r²SCAN gives ScMo2AlIn3 (Fmm2) an average volume per atom of 19 A^3/atom.
PBEsol gives iron dinitride (Pnnm, no. 58) an average volume per atom of 7 A^3/atom.
r²SCAN predicts that MgZr2Rh (P4mm, no. 99) has an average volume per atom of 20 A^3/atom.
Stillinger-Weber (force field) gives ordered ZnS0.25Te0.5Se0.25 (Pm, no. 6) an average volume per atom of 25 A^3/atom.